DFT results

formula  space group  theory  K$_0$ [GPa]  expt.
BaSrMg4BiAs3  C2/m  r²SCAN  46  -
KCd$_4$ScTe$_6$  P$\bar{3}$m1  r²SCAN  36  -
tetragonal zircon BiVO$_4$  -  r2SCAN+D4  128  BiVO4 (C2/c): bulk modulus = 150 GPa
TiMo$_2$C$_3$  P6$_3$/mmc  r²SCAN  332  -
BaPb$_2$Co$_3$Ge$_3$O$_{12}$  P6$_3$  r2SCAN+U  57  -
Rb$_2$Li$_2$Mg$_3$H$_4$F$_6$  I4/mmm  r2SCAN+rVV10  61  -
Zn8Bi3Sb13  P1  r2SCAN+rVV10  45  -
BeSiP2  I-42d  r²SCAN  100  -
Tb4MgGa6Al6  Im-3m  r²SCAN  78  -
TmCuO$_2$  R$\bar{3}$m  r2SCAN+U  137  -
BiZn4Sb7O16  P1  r2SCAN+rVV10  52  -
CaGa2Si2As4  R-3m  r2SCAN+rVV10  47  -